DFT results

Within r2SCAN with HSE06 band edges, Pd on Zn's site in wurtzite ZnO (space group P63mc) (remark: a charge may not be stable; a further charge may be stable) is found to have a lowest value of q among the stable charge states of -1 e.
Within r2SCAN+rVV10 with HSE06 band edges, H_i in hexagonal CdSe (remark: a charge may not be stable) is found to have a lowest value of q among the stable charge states of -1 e.
Cr_Zr in ordered Hf0.5Zr0.5O2 (space group P-1) (an ordered alloy) was studied in DD-RSH-CAM (remark: this method missed its lab check), where its lowest value of q among the stable charge states equals -2 e.
Cl_i in alpha-AlF3 (space group R-3c) was studied in DD-RSH-CAM (remark: a lower state may be missing; a further charge may be stable; the guest may have taken a host atom's site; this method missed its lab check), where its lowest value of q among the stable charge states equals -1 e.
Mg_Y in cubic Y2O3 (space group Ia-3) (on the 24d site with 6 O neighbours at a mean 2.28 Å) was studied in HSE06 (remark: not checked against measurements), where its lowest value of q among the stable charge states equals -1 e.
Re_Zn in ZnTe (space group F-43m) was studied in DD-RSH-CAM, where its lowest value of q among the stable charge states equals -2 e.
Pt_Ta in B-Ta2O5 was studied in DD-RSH-CAM (remark: a further charge may be stable), where its lowest value of q among the stable charge states equals -3 e.
Within DD-RSH-CAM, Be on Mg's site in MgO (space group Fm-3m) is found to have a lowest value of q among the stable charge states of 0.00 e.
Ru_i in cubic BP was studied in r2SCAN with HSE06 band edges (remark: a lower state may be missing), where its lowest value of q among the stable charge states equals -1 e.
Within DD-RSH-CAM, Ni_i in beta-Ga2O3 (remark: a lower state may be missing; a further charge may be stable; this method missed its lab check) is found to have a lowest value of q among the stable charge states of 0.00 e.
Within r2SCAN with HSE06 band edges, Ir_Ga in zincblende GaAs is found to have a lowest value of q among the stable charge states of -1 e.
Interstitial Fe in monoclinic HfO2 (space group P21/c) was studied in r2SCAN with HSE06 band edges (remark: a lower state may be missing; a charge may not be stable), where its lowest value of q among the stable charge states equals -2 e.
Within DD-RSH-CAM, La on Sc's site in cubic Sc2O3 (space group Ia-3) (on the 8a site with 6 O neighbours at a mean 2.12 Å) is found to have a lowest value of q among the stable charge states of 0.00 e.
Within DD-RSH-CAM, Sn_S in 1T-HfS2 (remark: a further charge may be stable; a charge may not be stable) is found to have a lowest value of q among the stable charge states of -2 e.
Ar_i in A-La2O3 was studied in DD-RSH-CAM (remark: the carriers may be the host's own; a lower state may be missing; a further charge may be stable; this method missed its lab check), where its lowest value of q among the stable charge states equals 0.00 e.
Within r2SCAN+rVV10 with HSE06 band edges, Ag_Mo in molybdenite (MoS2) (space group P6_3/mmc) (remark: a further charge may be stable) is found to have a lowest value of q among the stable charge states of -2 e.
Within r2SCAN with HSE06 band edges, W_i in diamond cubic Si (space group Fd-3m) (remark: a lower state may be missing) is found to have a lowest value of q among the stable charge states of 0.00 e.
Within HSE06, interstitial B in Si2CN4 (space group Aea2) (remark: a lower state may be missing; a further charge may be stable; the carriers may be the host's own; a charge may not be stable; this method missed its lab check) is found to have a lowest value of q among the stable charge states of -3 e.
Within r2SCAN with HSE06 band edges, Pt_Al in alpha-Al2O3 (remark: a further charge may be stable) is found to have a lowest value of q among the stable charge states of -3 e.
P_Sb in antimonselite (Sb2Se3) (on the 4c site with 6 Se neighbours at a mean 2.95 Å) was studied in HSE06 (remark: a charge may not be stable; a further charge may be stable), where its lowest value of q among the stable charge states equals -2 e.
La on C's site in C (space group Fd-3m) was studied in r2SCAN with HSE06 band edges (remark: this method missed its lab check), where its lowest value of q among the stable charge states equals -1 e.